Computed values

monoclinic NbS₄I in C2/c by r2SCAN+rVV10 → σ_abs/V for a small spherical nanoparticle in water at λ = 400–700 nm 9.5 μm²/μm³, σ_abs/V for a small spherical nanoparticle in water at λ = 700–1350 nm 8.3 μm²/μm³
Sc4PdAgZn2 in R-3m by r2SCAN → σ_abs/V for a small spherical nanoparticle in water at λ = 400–700 nm 23 μm²/μm³, σ_abs/V for a small spherical nanoparticle in water at λ = 700–1350 nm 11 μm²/μm³
rhombohedral Mg₃SnBr₈ in R3̄m by r2SCAN+rVV10 → hull distance 41 meV per atom, atomization energy per atom 3.18 eV per atom, density 4.01 g/cc, ΔHf (incl. SOC) -1.443 eV per atom
Ni5GaB in P4/mmm by r2SCAN → d ln μ/d ln V of the magnetic moment μ 1.30, B 218 GPa
orthorhombic Y₄MnSn₈ in Pmm2 by r2SCAN → heat of formation -0.55 eV per atom
trigonal Ba₃Ir₂H₁₂ in P3̄m1 by r2SCAN → electron density-of-states effective mass 2.4 m₀, CB effective density of states at 300 K 9.3e+19 cm^-3, energy offset of the second conduction band from the first 0.69 eV, mh 18 m₀, valence-band density-of-states effective mass 30 m₀, effective DOS Nv (T = 300 K) 4.1e+21 cm^-3
YNi2GeSi in I4mm by r2SCAN → absorptive part of the interband relative permittivity at 0.5 eV 54, absorptive part of the interband relative permittivity at 0.75 eV 37, absorptive part of the interband relative permittivity at 1 eV 22, absorptive part of the interband relative permittivity at 1.25 eV 14, absorptive part of the interband relative permittivity at 1.5 eV 12, absorptive part of the interband relative permittivity at 2 eV 9.5
rhombohedral InGa₅As₄ in R3m by r2SCAN+rVV10 → real relative permittivity (n² − k²) at 633 nm 12, imaginary part of the relative permittivity at 633 nm 6.4
monoclinic MgNi₂As₂ in C2/m by r2SCAN → Ni–As nearest-neighbor distance 2.32 Å, Mg–As nearest-neighbor distance 2.86 Å
C13H18BrNO2 in P21 by r2SCAN+rVV10 → H–O nearest-neighbor distance 0.99 Å, H–N nearest-neighbor distance 1.03 Å, C–H nearest-neighbor distance 1.08 Å, C–O nearest-neighbor distance 1.22 Å, shortest C–C distance 1.39 Å, H–Br nearest-neighbor distance 2.20 Å
rhombohedral Au₂GaAl in R3m by r2SCAN → plasma frequency 7.74 eV, square root of the mean-square Fermi velocity 11.4 ×10⁵ m/s, ρλ 9.79 ×10⁻¹⁶ Ω m², smallest principal plasma frequency 7.64 eV, ħω_p (max) 7.94 eV, ρλ product along the best axis 9.47 ×10⁻¹⁶ Ω m²
rhombohedral LaYTe₂ in R3m by r2SCAN+rVV10 → second-order elastic constant C11 92.2 GPa, second-order elastic constant C12 36.6 GPa, second-order elastic constant C13 52.1 GPa, second-order elastic constant C33 100 GPa, second-order elastic constant C44 51.8 GPa, second-order elastic constant C14 -10.1 GPa
Ti3V2Sb(PO4)6 in R3 by r2SCAN+U → ΔE to next VB (same spin) 0.00 eV, energy distance to the opposite-spin VBM 0.27 eV
tetragonal AuGaSe₂ in I4̄2m by r2SCAN+rVV10 → V/N 25.8 Å^3/atom
monoclinic NiSe₂Br in C2/m by r2SCAN+rVV10 → σ_abs/V for a small spherical nanoparticle in water at λ = 400–700 nm 22 μm²/μm³, σ_abs/V for a small spherical nanoparticle in water at λ = 700–1350 nm 4.7 μm²/μm³
monoclinic C₈H₄N₂ in P2₁/c by r2SCAN+rVV10 → electric field gradient Vzz at N -8.02 ×10²¹ V/m², electric field gradient asymmetry η at the nitrogen nucleus 0.06, abs(CQ) for N 3.96 MHz, N NQR frequency ν_NQR (highest line) 3.03 MHz
monoclinic Rb₂TbTmTe₄ in P2/m by HSE06 (remark: 4f levels left out) → calculated Eg (direct) 1.94 eV
monoclinic CsRbAuSb in P2₁/m by r2SCAN+rVV10 → avg. Bader charge (Cs) 0.72 e, avg. Bader charge (Rb) 0.73 e, avg. Bader charge (Au) -0.71 e, avg. Bader charge (Sb) -0.75 e
monoclinic Sc₃Re₂Si₄ in C2/c by r2SCAN → second-order elastic constant C46 1.2 GPa
tetragonal VMoNi₂ in P4/mmm by r2SCAN → shear modulus of elasticity 99.6 GPa, elastic modulus 262 GPa, Poisson's ratio 0.32, density 8.97 g/cc, B 241 GPa, universal anisotropy index A^U 2.6
Rb2Sr(SeO4)2 in R-3m by r2SCAN → electric field gradient Vzz at Rb -3.17 ×10²¹ V/m², electric field gradient asymmetry η at the rubidium nucleus 0.00, abs(CQ) for Rb 10.2 MHz, Rb NQR frequency ν_NQR (highest line) 5.12 MHz, electric field gradient Vzz at Sr -8.07 ×10²¹ V/m², electric field gradient asymmetry η at the strontium nucleus 0.00
trigonal SbPoCl in P3m1 by r2SCAN+rVV10 → splitting of the top two valence bands 0.85 eV
monoclinic C₁₄H₁₉NO₂ in P2₁ by r2SCAN+rVV10 → N 2p orbital occupancy per atom 3.4, barycentre of the filled part of the N 2p band referenced to the valence band edge Ev -4.52 eV
cubic K₂Mn₂(SO₄)₃ by r2SCAN+U → K 3p orbital occupancy per atom 6.0, barycentre of the filled part of the K 3p band referenced to the valence band edge Ev -12.39 eV, Mn 3d orbital occupancy per atom 5.1, barycentre of the filled part of the Mn 3d band referenced to the valence band edge Ev -1.81 eV, S 3p orbital occupancy per atom 1.2, barycentre of the filled part of the S 3p band referenced to the valence band edge Ev -7.11 eV
tetragonal La₂MgPt₃Si₄ in P4̄m2 by r2SCAN → electric field gradient Vzz at La 5.25 ×10²¹ V/m², electric field gradient asymmetry η at the lanthanum nucleus 0.32, abs(CQ) for La 26.1 MHz, La NQR frequency ν_NQR (highest line) 5.54 MHz, electric field gradient Vzz at Mg -0.83 ×10²¹ V/m², electric field gradient asymmetry η at the magnesium nucleus 0.00
monoclinic Cs₃ScCl₆ in C2/c by r2SCAN+rVV10 → heat of formation -2.50 eV per atom
monoclinic Sc₂CoSi₂ in C2/m by r2SCAN → second-order elastic constant C11 226 GPa, second-order elastic constant C12 83.9 GPa, second-order elastic constant C13 61.4 GPa, second-order elastic constant C22 219 GPa, second-order elastic constant C23 59.0 GPa, second-order elastic constant C33 238 GPa
La2AgGa in P4/mmm by r2SCAN → lanthanum 5d density of states at the Fermi energy per eV per lanthanum atom 0.72, lanthanum 4f density of states at the Fermi energy per eV per lanthanum atom 0.098, silver 4d density of states at the Fermi energy per eV per silver atom 0.041, gallium 4s density of states at the Fermi energy per eV per gallium atom 0.030, gallium 4p density of states at the Fermi energy per eV per gallium atom 0.44
Ca2MgAg5 in I4/mmm by r2SCAN → shear modulus of elasticity 22.0 GPa, elastic modulus 58.5 GPa, Poisson's ratio 0.33, density 6.31 g/cc, B 56.3 GPa, universal anisotropy index A^U 3.0
tetragonal NiIr₂InB in P4/mmm by r2SCAN → reflectance at a wavelength of 450 nm 45 %, reflectance at a wavelength of 550 nm 51 %, reflectance at a wavelength of 633 nm 50 %, reflectance at a wavelength of 650 nm 51 %
rhombohedral InGaO₃ in R3̄ by r2SCAN → abs(CQ) for Ga 8.82 MHz, Ga NQR frequency ν_NQR (highest line) 4.41 MHz, electric field gradient Vzz at O -4.67 ×10²¹ V/m², electric field gradient asymmetry η at the oxygen nucleus 0.58, abs(CQ) for O 2.89 MHz, O NQR frequency ν_NQR (highest line) 0.821 MHz
Ba5In2Sb6 in Pbam by r2SCAN+rVV10 → electron density-of-states effective mass 0.71 m₀, CB effective density of states at 300 K 1.5e+19 cm^-3, energy offset of the second conduction band from the first 0.00 eV, mh 0.42 m₀, valence-band density-of-states effective mass 0.99 m₀, effective DOS Nv (T = 300 K) 2.5e+19 cm^-3